Calculated properties

Ni3Pd (Cmmm, orthorhombic), under an applied pressure of 4 GPa by GGA-PBE (remark: doubtful: the average over energy may be far from the value at the Fermi level itself, and can even change the other way) -> DOS near E_F (about ±0.2 eV) 1.411 states/eV per atom
Na2MnCoAs2 (P-4m2, tetragonal), +1.6% (110) biaxial strain, out-of-plane dimension fixed by WC (remark: doubtful) -> DOS near E_F (about ±0.2 eV) 0.622 states/eV per atom, spin polarization P close to the Fermi level 24.62 %, max. atomic spin moment m_s 2.814 μ_B
SnGe3 (P-4m2) by GGA-PBE -> DOS near E_F (about ±0.2 eV) 0.048 states/eV per atom
WPF (P-6m2, hexagonal) by LDA -> DOS near E_F (about ±0.2 eV) 0.943 states/eV per atom
Ni3Cu3Sn2 (Pm) by WC -> DOS near E_F (about ±0.2 eV) 0.480 states/eV per atom
ZrTaSi2 (Pmmm, orthorhombic) by LDA -> DOS near E_F (about ±0.2 eV) 0.530 states/eV per atom, mean carrier speed at the Fermi energy 5.623 10⁵ m/s
CSi3 (R3m), +2.4% biaxial strain in the (0001) plane, other dimensions held by GFN1-xTB (tight binding) -> DOS near E_F (about ±0.2 eV) 0.052 states/eV per atom, strain-induced change in total energy 12.91 meV atom⁻¹, avg. in-plane stress (+ = tension) 5.177 GPa
HfNbO4 (P-4m2, tetragonal), uniaxial strain ε = +0.75% along [100] by GGA-PBEsol -> DOS near E_F (about ±0.2 eV) 0.649 states/eV per atom, strain-induced change in total energy 0.469 meV atom⁻¹, uniaxial normal stress (compression negative) 2.185 GPa
W7Nb (C2/m, monoclinic) by WC -> DOS near E_F (about ±0.2 eV) 0.415 states/eV per atom
titanium monosilicide (Fm-3m, cubic) by LDA -> DOS near E_F (about ±0.2 eV) 0.289 states/eV per atom, mean carrier speed at the Fermi energy 3.625 10⁵ m/s
Mn6SnBi (P-6m2, hexagonal), -3% biaxial strain parallel to (11-20) by LDA (remark: doubtful) -> DOS near E_F (about ±0.2 eV) 0.999 states/eV per atom, spin polarization P close to the Fermi level 0.19 %
fcc calcium (Fm-3m, cubic), under an applied pressure of 4 GPa by GGA-PBE -> DOS near E_F (about ±0.2 eV) 1.101 states/eV per atom
Ni3Ag3Al2 (R3m, rhombohedral), under an applied pressure of 20 GPa by r²SCAN -> DOS near E_F (about ±0.2 eV) 0.451 states/eV per atom
selenium (Pbam, orthorhombic) by LDA -> DOS near E_F (about ±0.2 eV) 0.483 states/eV per atom
HfSiCSn (P3m1, trigonal) by GGA-PBEsol -> DOS near E_F (about ±0.2 eV) 0.379 states/eV per atom
NbWS4 (P-6m2, hexagonal) by GGA-PBE -> DOS near E_F (about ±0.2 eV) 0.451 states/eV per atom
CrTiZrN3 (Imm2, orthorhombic), +1% biaxial strain parallel to (001) by GGA-PBE -> DOS near E_F (about ±0.2 eV) 0.355 states/eV per atom, spin polarization P close to the Fermi level -18.51 %, max. atomic spin moment m_s 2.164 μ_B, strain-induced change in total energy 2.880 meV atom⁻¹, avg. in-plane stress (+ = tension) 4.562 GPa
RbMoRuAs2 (I-4m2, tetragonal) by GGA-PBE -> DOS near E_F (about ±0.2 eV) 0.604 states/eV per atom
GeSi2C2 (R3m, rhombohedral) by LDA -> DOS near E_F (about ±0.2 eV) 0.208 states/eV per atom
In4Cl3Br (P4/mmm), on the lattice of Ag4Cl3Br by GGA-PBE -> DOS near E_F (about ±0.2 eV) 0.117 states/eV per atom
NiAg2 (Immm, orthorhombic), lattice parameters set to NiCu2 values by GGA-PBEsol -> DOS near E_F (about ±0.2 eV) 0.378 states/eV per atom, mean carrier speed at the Fermi energy 7.115 10⁵ m/s
Bi2RuAlO6 (R3, rhombohedral), lattice parameters set to Bi2RuScO6 values by rSCAN -> DOS near E_F (about ±0.2 eV) 0.422 states/eV per atom, spin polarization P close to the Fermi level -99.99 %, max. atomic spin moment m_s 0.765 μ_B
IrSi2 (Fm-3m, cubic), uniaxial strain ε = +1.2% along [001] by WC -> DOS near E_F (about ±0.2 eV) 0.344 states/eV per atom, mean carrier speed at the Fermi energy 8.085 10⁵ m/s
CoAu2Cu (C2/m, monoclinic) by GGA-PBEsol -> DOS near E_F (about ±0.2 eV) 1.007 states/eV per atom, mean carrier speed at the Fermi energy 2.636 10⁵ m/s, spin polarization P close to the Fermi level -72.42 %, max. atomic spin moment m_s 1.726 μ_B